Computed values

- oxygen at an interstitial site near the junction of orthorhombic-phase Hf0.5Zr0.5O2(100) and amorphous Al2O3, 0.6 Å into the orthorhombic Hf0.5Zr0.5O2 from interface 1, bonded to 1 Hf + 1 O + 1 Zr at charge 0, bonded to 2 Al + 1 Hf + 1 Zr at charge -2: HSE06 (remark: one site in one model; the defect moves or rebonds away from this site; its depth differs with its charge; this method missed its lab check; includes rebonding) mass-weighted structural difference between the equilibrium geometries in charge states 0 and -2 15.1 amu^½ Å
- diamond cubic Si (Fd-3m), As on Si's site next to interstitial Ni, net spin 0 μB at charge +1 and 1 μB at charge 0: r²SCAN (remark: the pair isn't bound at some charges; depends on the cell's size) generalised configuration coordinate offset ΔQ between the +1 and 0 charge states 0.56 amu^½ Å, largest atomic displacement between the +1 and 0 charge states 0.06 angstrom
- α-quartz SiO2 (P3221, trigonal), (V_{O} + C_{O}) complex, N↑ − N↓ equivalent to 1 μB at q = -1 and 0 μB at q = -2: DD-r2SCAN generalised configuration coordinate offset ΔQ between the -1 and -2 charge states 2.15 amu^½ Å, largest atomic displacement between the -1 and -2 charge states 0.28 angstrom
- regular Si atom (as a self-trapping site) near the interface of amorphous HfO2 on amorphous SiO2, within a-SiO2, 2.2 Å beyond interface 1, first shell of 4 O: HSE06 (remark: one site in one model; this method missed its lab check; includes rebonding) mass-weighted structural difference between the equilibrium geometries in charge states 0 and -2 14.7 amu^½ Å